Calculated properties

When the ligand redistribution TaH(CH3O)4(g) + SiH4(g) → TaH2(CH3O)3(g) + SiH3OCH3(g) is calculated with transition-state theory with Eckart tunneling on ωB97M-V//ωB97X-D3(BJ) (remark: not checked against measurements), the log₁₀ of the rate coefficient in cm³ molecule⁻¹ s⁻¹ at 100 °C in the high-pressure limit is -19.5, the log₁₀ of the rate coefficient in cm³ molecule⁻¹ s⁻¹ at 200 °C in the high-pressure limit is -18.4, the log₁₀ of the rate coefficient in cm³ molecule⁻¹ s⁻¹ at 300 °C in the high-pressure limit is -17.6 and the log₁₀ of the rate coefficient in cm³ molecule⁻¹ s⁻¹ at 400 °C in the high-pressure limit is -17.0.

We ran LAK with a full core hole on r2SCAN geometries on the mean spectrum of 8 random O atoms in amorphous In-Ga-Zn-O (In:Ga:Zn = 1:3:2) (quenched sample no. 5, free of defects, convolved with a 1 eV broadening function, energies calibrated on the observed peak of ZnO) (remark: such values missed their lab check; a learned potential made the glass) and found that its rising-edge energy at 0.25 Mb in the O K-edge absorption spectrum is 532.13 eV, its intensity-weighted mean energy of the O K-edge absorption (528–548 eV) is 538.60 eV and its X-ray energy at which the O K-edge absorption has its only peak is 534.4 eV.